Simulation summary

Crystal & Theory & Result \\
\hline
Pa-3 MgTe2(110) on C2/m As2Te3(001) & r2SCAN+rVV10 with HSE06 band edges & VBO (MgTe$_2$ relative to As$_2$Te$_3$) -0.225 eV; CBO (MgTe$_2$ relative to As$_2$Te$_3$) 0.853 eV \\
CsPbBr$_3$(010) [Pnma] covered by NaBr(100) [Fm$\bar{3}$m] & r2SCAN+rVV10 & ideal work of separation 0.369 J/m2; closest atomic contact across the interface 3.00 Å; interface dipole potential step ΔV -0.489 eV \\